First-principles data

Within transition-state theory on r2SCAN+rVV10, the reaction [C5H9O2]* + Hf(NMe2)4 → NMe2* + [C5H9O2]Hf(NMe2)3* (Hf(NMe2)4 = tetrakis(dimethylamido)hafnium) at a full inhibitor layer of pivalic acid (bound by tBuCOOH → C5H9O2* + ½ H2; 3.8 per nm²) on bare (0001) face of ruthenium (1.57 nm² supercell, gas pressure 10 Pa) (remark: not checked against measurements; a chelated product may be lower; a product has no bond to the surface, and might desorb; with estimated vibrations) is found to have a log10(r_net / s⁻¹) per site at 150 °C, competing reactions neglected of -23.5, a log10(r_net / s⁻¹) per site at 250 °C, competing reactions neglected of -20.3 and a log10(r_net / s⁻¹) per site at 350 °C, competing reactions neglected of -18.1.